HSE06@PBE run on ClIn2N [#31] finished: theoretical smallest direct gap = 1.623 eV
PBE0@PBE run on tin magnesium oxide SnMgO2 [#99] finished: theoretical smallest direct gap = 3.600 eV
PBE run on LaGeAlTiO6 [F-43m] finished: mean electron effective mass = 0.44 electron masses
MACE-MPA-0 (machine-learned potential) run on Au4OS [P-43m] finished: formation energy = -0.03 eV per atom